Calculated properties

Within MACE-MPA-0 (machine-learned potential), Ru2TiAl [P4/mmm] is found to have a formation energy referenced to the Pm-3m phases of RuAl and RuTi of -41.30 meV per atom.